Computed values

With SevenNet-0 (machine-learned potential), we obtain for Lu<sub>4</sub>CSe<sub>3</sub> (space group Cmmm) a cell volume per atom of 20.7 Å3/atom.
Calculations on Mg5CuIn (space group P4/mmm) with rSCAN yield a cell volume per atom of 20.8 Å3/atom.
With DFT (PBEsol), we obtain for ScNi<sub>4</sub>Zn (space group F-43m) (+0.75% biaxial strain in the (001) plane) a cell volume per atom of 12.4 Å3/atom.
With PET-OMat-S (machine-learned potential), we obtain for TaNbCo4 (space group P-3m1) a cell volume per atom of 12.7 Å3/atom.